First-principles data

tetragonal silver beryllium tin sulfide Ag$_2$BeSnS$_4$ in I$\bar{4}$, tetragonal
functional: DFT (r2SCAN)
density: 4.61 g/cm³
energy above competing phases: 2 meV/atom
cohesive energy: 3.61 eV/atom

rhombohedral actinium nitride Ac$_4$N$_3$ in R$\bar{3}$m, rhombohedral
functional: r2SCAN+D4
density: 9.27 g/cm³
energy above competing phases: 2 meV/atom
states at Fermi level: 0.38 per eV per atom

tetragonal In$_2$GeSe in I$\bar{4}$2d, tetragonal
functional: r2SCAN+rVV10
density: 5.42 g/cm³
energy above competing phases: 15 meV/atom
cohesive energy: 3.33 eV/atom

tetragonal cerium disilicide in I4$_1$/amd, tetragonal
functional: DFT (r2SCAN)
density: 5.34 g/cm³
energy above competing phases: -15 meV/atom
cohesive energy: 5.11 eV/atom
states at Fermi level: 0.71 per eV per atom
expt.: density 5.31 g/cm³ (tetragonal, 298 K)